Computed values

Task: estimate the rev-vdW-DF2//r²SCAN+rVV10 result for the removal of one surface atom as RuBr3(g) on initially bare Ru(10-10), after adsorbing 4.4 Br per nm² (0.92 nm² cell) (remark: not checked against measurements; an upper bound; its electronic state is in doubt; r2SCAN+rVV10's magnetism here may be an artefact).
Answer: ΔE_rem (minimum over sites found, any ligands supplied by the surface) 9.57 eV

Q: What does HSE06 on r²SCAN geometries give for Mn_Ga at the Ga core of the perfect 60° dislocation in GaAs (space group F-43m, cubic) (Burgers vector 1/2⟨110⟩, line along ⟨110⟩, glide plane (111), core structure: glide set, with a 5/7 ring and a single period, one defect per 16.0 Å of line) (remark: not checked against measurements)?
A: The stable q (core site, EF − EV = Eg/2) is -1 e, the ground-state charge of the defect in bulk material away from the dislocation, EF at the middle of the band gap is -1 e and the 0/-1 charge-state transition energy in the bulk crystal, away from the dislocation, referenced to the bulk valence band edge is 0.09 eV.

Task: estimate the HSE06 ΔSCF on r²SCAN+rVV10 geometries result for a Cl atom (in Cl2Si; bonded to Si; one of 2 alike) of reacted SiCl4 (split into Cl2Si (on O) and 2 × Cl (on Ga)) on bare β-Ga2O3(010) (coverage 0.73 per nm²) (remark: not checked against measurements; the surface is metastable, as it has a lower form; other products may be lower).
Answer: ΔBE(Cl 2p3/2) vs. Cl bonded to Si in SiCl4(g) -1.11 eV

Task: estimate the HSE06 on r²SCAN geometries result for AlN (space group P63mc) doped with 1.3×10²¹ cm⁻³ Sb (2.78% of the N sublattice) (periodically repeated neutral dopants, lattice constants fixed at the undoped r2SCAN values, no SOC) (remark: not checked against measurements).
Answer: theoretical mean energy of the second-lowest Sb p level in the gap (above the valence band edge) 2.13 eV, theoretical bottom of the second-lowest Sb p level in the gap (above the valence band edge) 2.07 eV, theoretical top of the second-lowest Sb p level in the gap (above the valence band edge) 2.24 eV, filling of the second-lowest Sb p level in the gap 100 % and share on Sb of the second-lowest Sb p level in the gap 51 %